According to DD-r2SCAN, scandium at the hafnium position adjacent to an oxygen vacancy in monoclinic hafnia in P21/c, #14 (O site in a shell of 4 Hf, mean radius 2.20 Å, charge states 0 and -1 with net moments of 1 μB and 0 μB respectively, the 0 state being metastable) has a mass-weighted displacement ΔQ between charge states 0 and -1 of 2.79 amu^½ Å and a maximum atomic displacement between charge states 0 and -1 of 0.11 Å. According to DFT (r2SCAN), fluorine at the oxygen position in cubic scandia in Ia-3, #206 (spin state with total moment 0 μB for defect charge +1 and 1 μB for defect charge 0) has a mass-weighted displacement ΔQ between charge states +1 and 0 of 2.02 amu^½ Å and a maximum atomic displacement between charge states +1 and 0 of 0.17 Å. At the hybrid DFT (HSE06) level, aluminum at the gallium position adjacent to a gallium vacancy in InGaZnO4 (IGZO) in P2/m, #10 (cation-ordered structure, total magnetic moment 1 μB for q = 0 and 0 μB for q = -1) (remark: one charge is never the lowest (negative U)) shows a mass-weighted displacement ΔQ between charge states 0 and -1 of 4.48 amu^½ Å and a maximum atomic displacement between charge states 0 and -1 of 0.37 Å. According to DD-r2SCAN, Cl on C's site next to interstitial F in 4H-SiC in P63mc (on the hexagonal site of C, net spin 1 μB at charge +1 and 0 μB at charge 0) has a mass-weighted displacement ΔQ between charge states +1 and 0 of 0.94 amu^½ Å and a maximum atomic displacement between charge states +1 and 0 of 0.12 Å.